Computed values

- (112̄0)-oriented HfNbCSn surface [P3̄m1, No. 164], thickness t = 6.5 Å: r2SCAN+SOC (remark: doubtful: it includes the strain energy of another functional's geometry) surface energy γ 2.13 J m-2
- MoW₂NbTe₈ [P3m1, No. 156], neutral Nb antisite on the Te site (Nb_{Te}) (site 4 of 8), 36-atom host supercell, chemical potentials taken from the elemental phases: HSE06 (remark: doubtful: it includes the strain energy of another functional's geometry) energy of formation 3.11 eV
- Zn₄Ag₃PdSr₂ [P4̄m2, No. 115]: TM (remark: doubtful: it includes the strain energy of another functional's geometry) formation enthalpy -0.17 eV atom⁻¹
- YbCs₂BrCl₃ [Immm, No. 71]: r2SCAN Debye temperature from elastic constants 148.7 K
- Al₅GaAs₅Sb [P3m1, No. 156], neutral As antisite on the Al site (As_{Al}) (site 1 of 5), 48-atom host supercell, chemical potentials taken from the elemental phases: MACE-MPA-0 (machine-learned potential) energy of formation 1.90 eV
- Ga₂PdPt₃Y₂ [P3m1, No. 156], neutral Pt vacancy (V_{Pt}) (next to 3 Ga, 4 Pt and 4 Y), 32 atoms per supercell: HSE06 density of states within about 0.4 eV of the Fermi energy 0.435 states/eV per atom
- In₂AgAuTe₄ [Fmm2, No. 42]: HSE06 calculated band gap 0.31 eV
- TiAl3-type Pd3In [I4/mmm]: LDA (remark: doubtful: the average over energy may be far from the value at the Fermi level itself, and can even change the other way) density of states within about 0.4 eV of the Fermi energy 0.554 states/eV per atom
- V12Pt3As [Pmmm], neutral Pt-on-V antisite (site 2 of 5), 32-atom cell: PBEsol density of states within about 0.4 eV of the Fermi energy 1.051 states/eV per atom
- C₃NH₅Br, I atom occupying a Br lattice site (I_{Br}) in a sheet, 1 out of 4: HSEsol (remark: doubtful) E_vac − E_CBM 2.65 eV
- (110)-oriented PtCaP surface [Pmc2₁, No. 26], thickness t = 7.7 Å: r2SCAN calculated lowest direct band-gap energy E_dir 0.160 eV
- Sn₂Ir₂Ba [I4/mmm, No. 139]: HSE06 density of states within about 0.2 eV of the Fermi energy 0.225 states/eV per atom